Simulation summary

crystal  symmetry  system  theory  remark  surface formation energy [J/m2]
Si2CGe  R3m, rhombohedral  (11-20) face, slab thickness = 3.5 Å  GGA-PBE  doubtful: it includes the strain energy of another functional's geometry  0.78
FeB-type titanium monosilicide  -  (100) face, slab thickness = 6.5 Å  GGA-PBEsol  doubtful: it includes the strain energy of another functional's geometry  2.50
molybdenum diarsenide  C2/m, monoclinic  (100) face, slab thickness = 7.9 Å  r²SCAN  doubtful: it includes the strain energy of another functional's geometry  1.22
Sc2GeHfO7  Cm, monoclinic  (010) face, slab thickness = 8.8 Å  r²SCAN  -  1.29